Ni2AuSe4 (P-1) by r2SCAN -> formation energy from the elements -0.21 eV/atom
CsLiNd2Se4 (Cmcm) by HSE06 (remark: 4f levels left out) -> theoretical direct band gap 2.30 eV
Ba2Pd3Ga4Ge (P-4m2) by r2SCAN -> interband imaginary permittivity ε″ at 0.5 eV 75, interband imaginary permittivity ε″ at 0.75 eV 50, interband imaginary permittivity ε″ at 1 eV 40, interband imaginary permittivity ε″ at 1.25 eV 34, interband imaginary permittivity ε″ at 1.5 eV 25, interband imaginary permittivity ε″ at 2 eV 16
AgCu2NbSe4 (P-42m) by r2SCAN+rVV10 -> distance between the nearest copper and selenium atoms 2.42 Å, distance between the nearest niobium and selenium atoms 2.46 Å, distance between the nearest silver and selenium atoms 2.63 Å